Sn substituting for Sb in Ca2ScSbO6 (P21/c) (1 in 4) was studied in DFT-r2SCAN, where its lattice constant a equals 5.502 Å, its lattice constant b equals 5.662 Å, its lattice constant c equals 9.624 Å, its mean distance from the doped site to its 6 nearest neighbours equals 2.050 Å and its change in volume per atom equals 0.802 %.

Within DFT-r2SCAN, a Se_O center in BaCuO2 (P4/mmm) (1 in 16) is found to have a lattice constant a of 4.043 Å, a lattice constant c of 3.879 Å, a mean distance from the doped site to its 2 nearest neighbours of 2.227 Å and a change in volume per atom of 5.193 %.

Sc4Pt2CuCd (C2/m) was studied in DFT-r2SCAN, where its density of states within about 0.4 eV of the Fermi level equals 0.591 states/eV per atom.

The (001) surface of CoNiSi (Pnma) (3.5 Å film) was studied in HISS, where its theoretical band gap equals 0.00 eV.

Within DFT-PBEsol, InSbTe4 (C2/m) is found to have a bulk modulus of 54 GPa.

The (001) surface of CoPt2 (I41/amd) (22.9 Å film) was studied in DFT-PBEsol, where its density of states within about 0.2 eV of the Fermi level equals 1.256 states/eV per atom, its spin polarisation near the Fermi level equals -52.04 % and its largest spin moment on one atom equals 2.082 μB.

The (110) surface of LaPdSi (I41md) (12.0 Å film) was studied in DFT-PBEsol, where its density of states within about 0.2 eV of the Fermi level equals 0.566 states/eV per atom.

A V_O^× center (site 2 of 2) in RuAgO4 (C2/c) (24-atom cell) was studied in DFT-PBEsol, where its density of states within about 0.4 eV of the Fermi level equals 0.543 states/eV per atom.

Within DFT-PBEsol, FeCo3Pd2 (P-3m1) is found to have a lowest optical phonon at the zone centre (negative if imaginary) of -75.67 cm⁻¹.

A V_C^× center (site 1 of 2) in Hf4AlC3 (P63/mmc) (48-atom cell, from the pure elements) was studied in MACE-MPA-0 (machine-learned potential), where its formation energy equals 1.99 eV.

Within DFT-HSE06, the (0001) surface of IrPd3As8 (R-3) (3.5 Å film) is found to have a density of states within about 0.2 eV of the Fermi level of 0.367 states/eV per atom.

The (100) surface of ordered In0.6Ga0.4As (C2) (14.0 Å film) was studied in DFT-HSE06, where its theoretical smallest direct gap equals 1.439 eV.

An In_Mg center in MgLaCuP2 (P3m1) (1 in 6) was studied in DFT-HSE06, where its theoretical widest gap near the Fermi level equals 0.572 eV and its theoretical gap between filled and empty levels equals 0.000 eV.

Within GAM, a V_Zn^× center (next to 2 Pd and 10 Zn) in PdZn8 (I4/mmm) (27-atom cell, Zn-rich) (remark: doubtful: it includes the strain energy of another functional's geometry) is found to have a formation energy of 0.88 eV.

AuAg2 (Fddd) was studied in DFT-HSE06, where its density of states within about 0.4 eV of the Fermi level equals 0.243 states/eV per atom.

The (010) surface of In2S3 (P21/m) (13.6 Å film) was studied in DFT (LDA), where its electron affinity equals 4.78 eV.